r²SCAN run on wurtzite indium(III) nitride, Pd_In center finished: d_min(Pd–N), q = +3 = 1.81 angstrom, off-center displacement of Pd (charge state +3) = 0.53 angstrom, d_min(Pd–N), q = +1 = 2.06 angstrom, off-center displacement of Pd (charge state +1) = 0.02 angstrom, d_min(Pd–N), q = 0 = 2.12 angstrom, off-center displacement of Pd (charge state 0) = 0.02 angstrom